Calculated properties

Co$_{3}$Lu$_{2}$Ti [P2/m]
functional: PBEsol+DMFT
largest long-lived d-shell local moment in the paramagnetic state: 0.328 Bohr magnetons
instantaneous d-shell moment (maximum over sites): 1.599 Bohr magnetons
quasiparticle mass renormalisation: 1.539

O$_{4}$SnTi [I4$_{1}$/amd], using the HfSnO$_{4}$ cell parameters
functional: PBEsol+DMFT
largest long-lived d-shell local moment in the paramagnetic state: 0.000 Bohr magnetons
instantaneous d-shell moment (maximum over sites): 1.207 Bohr magnetons

P$_{2}$Pd$_{2}$Ta [P$\bar{3}$m1]
functional: PBEsol+DMFT
largest long-lived d-shell local moment in the paramagnetic state: 0.012 Bohr magnetons
instantaneous d-shell moment (maximum over sites): 0.786 Bohr magnetons
quasiparticle mass renormalisation: 1.020

Ni$_{2}$Pt$_{7}$ [P$\bar{3}$1m], +2.4% equibiaxial strain in (11$\bar{2}$0)
functional: PBEsol+DMFT
largest long-lived d-shell local moment in the paramagnetic state: 0.606 Bohr magnetons
instantaneous d-shell moment (maximum over sites): 1.067 Bohr magnetons
quasiparticle mass renormalisation: 1.588

Mo$_{3}$Ta$_{2}$ [I4/mmm]
functional: PBEsol+DMFT
largest long-lived d-shell local moment in the paramagnetic state: 0.063 Bohr magnetons
instantaneous d-shell moment (maximum over sites): 1.739 Bohr magnetons
quasiparticle mass renormalisation: 1.064

Ta$_{4}$Ti$_{3}$ [P6/mmm]
functional: PBEsol+DMFT
largest long-lived d-shell local moment in the paramagnetic state: 0.229 Bohr magnetons
instantaneous d-shell moment (maximum over sites): 1.634 Bohr magnetons
quasiparticle mass renormalisation: 1.109

Ti2Au [I4/mcm]
functional: PBEsol+DMFT
largest long-lived d-shell local moment in the paramagnetic state: 0.298 Bohr magnetons
instantaneous d-shell moment (maximum over sites): 1.697 Bohr magnetons
quasiparticle mass renormalisation: 1.268

H$_{6}$K$_{2}$Ti [P$\bar{6}$2m], using the K$_{2}$HfH$_{6}$ cell parameters
functional: PBEsol+DMFT
largest long-lived d-shell local moment in the paramagnetic state: 0.000 Bohr magnetons
instantaneous d-shell moment (maximum over sites): 1.560 Bohr magnetons

Ta$_{5}$V [Cmmm]
functional: PBEsol+DMFT
largest long-lived d-shell local moment in the paramagnetic state: 0.544 Bohr magnetons
instantaneous d-shell moment (maximum over sites): 1.933 Bohr magnetons
quasiparticle mass renormalisation: 1.135

I$_{6}$VZr [P$\bar{3}$1m]
functional: PBEsol+DMFT
remark: not the ground state
largest long-lived d-shell local moment in the paramagnetic state: 3.002 Bohr magnetons
instantaneous d-shell moment (maximum over sites): 3.145 Bohr magnetons

ordered Hf$_{0.5}$Ti$_{0.5}$SiO$_{4}$ [I$\bar{4}$m2]
functional: PBEsol+DMFT
largest long-lived d-shell local moment in the paramagnetic state: 0.000 Bohr magnetons
instantaneous d-shell moment (maximum over sites): 1.149 Bohr magnetons

VS2 [R-3m]
functional: PBEsol+DMFT
largest long-lived d-shell local moment in the paramagnetic state: 0.434 Bohr magnetons
instantaneous d-shell moment (maximum over sites): 1.829 Bohr magnetons
quasiparticle mass renormalisation: 1.439